{"compound": "tetragonal Ni-Pd-Al compound NiPd3Al4", "space_group": "P4/mmm, #123", "method": "DFT-r2SCAN", "ρλ product along the least favorable axis [×10⁻¹⁶ Ω m²]": 9.80}
{"compound": "ScZr4Cu", "space_group": "P4/mmm", "method": "DFT-r2SCAN", "ρλ product along the least favorable axis [×10⁻¹⁶ Ω m²]": 50.5}
{"compound": "tetragonal V-W-Rh-Ir compound VWRhIr", "space_group": "I-4m2, #119", "method": "DFT-r2SCAN", "ρλ product along the least favorable axis [×10⁻¹⁶ Ω m²]": 10.2}
{"compound": "PtSnTe4", "space_group": "P2/m", "method": "r2SCAN+rVV10", "ρλ product along the least favorable axis [×10⁻¹⁶ Ω m²]": 56.3}
{"compound": "tetragonal YRu2IrB (yttrium ruthenium iridium boride)", "space_group": "P4/mmm, #123", "method": "DFT-r2SCAN", "ρλ product along the least favorable axis [×10⁻¹⁶ Ω m²]": 17.8}
{"compound": "orthorhombic Y-Zn-In compound YZnIn", "space_group": "Imm2, #44", "method": "DFT-r2SCAN", "ρλ product along the least favorable axis [×10⁻¹⁶ Ω m²]": 36.9}
{"compound": "monoclinic Mn-Pd-Sn compound MnPd4Sn", "space_group": "C2/m, #12", "method": "DFT-r2SCAN", "ρλ product along the least favorable axis [×10⁻¹⁶ Ω m²]": 19.4}
{"compound": "Sc2Ni3Al9", "space_group": "C2/c", "method": "DFT-r2SCAN", "ρλ product along the least favorable axis [×10⁻¹⁶ Ω m²]": 42.9, "spin polarization of the current [%]": 29}
{"compound": "rhombohedral Nb2Fe3Ge (niobium iron germanide)", "space_group": "R-3m, #166", "method": "DFT-r2SCAN", "ρλ product along the least favorable axis [×10⁻¹⁶ Ω m²]": 15.9}
{"compound": "orthorhombic Sr-Ir-Zn compound SrIr5Zn7", "space_group": "Imm2, #44", "method": "DFT-r2SCAN", "ρλ product along the least favorable axis [×10⁻¹⁶ Ω m²]": 39.4}
{"compound": "hexagonal Hf2NbB6 (hafnium niobium boride)", "space_group": "P6/mmm, #191", "method": "DFT-r2SCAN", "ρλ product along the least favorable axis [×10⁻¹⁶ Ω m²]": 10.3}
{"compound": "tetragonal Sc-Mg-In compound ScMg2In", "space_group": "P4/mmm, #123", "method": "DFT-r2SCAN", "ρλ product along the least favorable axis [×10⁻¹⁶ Ω m²]": 15.2}
{"compound": "orthorhombic Sr7Al4Si9 (strontium aluminum silicide)", "space_group": "Fmm2, #42", "method": "DFT-r2SCAN", "ρλ product along the least favorable axis [×10⁻¹⁶ Ω m²]": 105}
{"compound": "PdPt5Zn2", "space_group": "Pbam", "method": "DFT-r2SCAN", "ρλ product along the least favorable axis [×10⁻¹⁶ Ω m²]": 8.53}
{"compound": "Zr2W4Zn3C3", "space_group": "C2/c", "method": "DFT-r2SCAN", "ρλ product along the least favorable axis [×10⁻¹⁶ Ω m²]": 32.5}
{"compound": "ScInO", "space_group": "R-3m", "method": "DFT-r2SCAN", "ρλ product along the least favorable axis [×10⁻¹⁶ Ω m²]": 48.0}